r²SCAN+rVV10 run on C18H28FeN14O2Se2 [P-1] finished: volume = 9.6 Å³/atom
r2SCAN run on Cr1 Pu1 S3 [Pnma, No. 62] finished: volume = 18.7 Å³/atom
r2SCAN run on Al4 Mg8 Sr1 [I4/mmm, No. 139] finished: volume = 21.9 Å³/atom
r2SCAN run on Ba3 O9 Sc1 Sn2 [P-3m1, No. 164] finished: volume = 14.3 Å³/atom